DFT results

Ba4CuAgSb2O8 (space group #139)
functional: DFT (PBEsol)
heat of formation: -1.66 eV atom⁻¹

Cr-Rh compound CrRh5 (space group #65)
functional: DFT (PBEsol)
heat of formation: -0.09 eV atom⁻¹

Y-Ir-In compound YIr2In (space group #194)
functional: BEEF-vdW
heat of formation: -0.42 eV atom⁻¹

Ni-Zn-Ga compound Ni9ZnGa2 (space group #123)
functional: r2SCAN meta-GGA
remark: doubtful: it includes the strain energy of another functional's geometry
heat of formation: -0.23 eV atom⁻¹